First-principles data

Crystal; Case; Method; Remark; Modulus of the in-plane polar displacement uIP (cations relative to anions, slab centre) [Å]
freestanding ZrO2 membrane with (001) faces and 8 cation layers, derived from the polar oIII polymorph (Pca2_1); polar c axis, 1 O²⁻ moved from the negative face to the positive face per 1×2 surface supercell of 53 Å²; r²SCAN+rVV10; not checked against measurements; 0.009
freestanding HfO2 membrane with (101) faces and 10 cation layers, derived from the polar oIII polymorph (Pca2_1); polar axis ∥ c, adsorbate-free; r²SCAN+rVV10; "not checked against measurements; it may have no barrier to the lower form; only metastable"; 0.163